Calculated properties

formula  space group  case  experiment  method  remark  work function Φ [eV]
ScZrIn  -  (100) film, about 8 Å thick, with Tl for the outermost In  -  HSE06  -  3.04
BaFeSi3  I4mm  (100) surface, 8.5 Å film  -  HSE06  doubtful  3.19
BaPtIn2  Cmcm  (110) facet, 8.4 Å thick  -  HSE06  doubtful  3.45
ScSbSe  -  film with its surfaces parallel to the (110) planes, ~11 Å thick, indexed on the ordered crystal's axes, outermost Sc replaced by In  -  r2SCAN  -  3.74
Zr4PtZn  C2/m  (100) facet, 5.4 Å thick  -  r2SCAN  -  3.70
TiSe (titanium monoselenide)  Pnma  (110) facet, 6.0 Å thick  -  LDA  -  4.01
Ni3AuInBi  P3m1  (11-20) facet, 8.8 Å thick  -  HSE06  -  4.44
CrB-type manganese monoboride  -  (001) facet, 4.4 Å thick  -  LDA  -  4.60
Fe2Rh6B  Fm-3m  (111) facet, 4.5 Å thick  -  PBEsol  -  5.18
GaSb (gallium antimonide)  R-3m  (10-11) facet, 11.1 Å thick  GaSb (cubic, F-43m): work function 4.76 eV (300 K)  r2SCAN+SOC  -  4.60
Sc4PtNi3  R-3m  (11-20) facet, 6.7 Å thick  -  PBEsol  -  3.68
HfPd5Cu2  I4/mmm  (100) facet, 6.0 Å thick  -  r2SCAN  -  4.70
TiMo  Pmmn  (100) facet, 8.9 Å thick  -  PBEsol  -  4.51
SrMg3La2  P4/mmm  (110) surface, 11.3 Å film  -  r2SCAN  -  2.98
RhNiCu2  R-3m  (11-20) facet, 3.9 Å thick  -  HSE06  -  4.09
YPd2Si  P63/mmc  (11-20) surface, 10.6 Å film  -  BLYP  -  3.34
YNbSi  P4/nmm  (100) facet, 13.9 Å thick  -  LDA  -  3.25
NiGe4  P4/nbm  (101) facet, 5.7 Å thick  -  vdW-DF-C09  -  4.43
La5Ag4  C2/m  (010) facet, 4.0 Å thick  -  HSE06  -  2.65
HfZrBiSb  -  film with its surfaces parallel to the (11-20) planes, roughly 10 angstroms thick  -  LDA  -  4.22
PtPd5GeSi2  Amm2  (010) facet, 22.3 Å thick  -  v2-sregTM  -  4.69
PdAu4In  C2/m  (100) surface, 4.3 Å film  -  r2SCAN+SOC  -  5.10
Rh4NiIn5  P4/mmm  (110) facet, 8.8 Å thick  -  r2SCAN+rVV10  -  4.64
UMn4P2  P4_2/mnm  (001) facet, 5.4 Å thick  -  PBEsol  doubtful  3.81